1. gaseous SnMe3(iPr), name: isopropyltrimethyltin: CCSD(T)//ωB97X-D3(BJ) (remark: not checked against measurements) vertical ionization potential 8.88 eV, adiabatic ionization potential 7.93 eV
2. (101)-oriented alpha-cristobalite SiO2 with 4.9 Q3 Si-OH surface sites per nm², band of the antisymmetric C-H stretch of CH3 bonded to O (4 modes per cell) at the reacting site after the step O-Hf(OMe)3* + H2O → O-Hf(OH)(OMe)2* + MeOH (earlier: Hf(OMe)4 monomer binds at O-H and loses OMe as MeOH), cell covering 1.6 square nanometres: PBEsol (remark: the product may have lower forms) mean bond length ⟨r⟩ of the stretching bonds 1.106 Å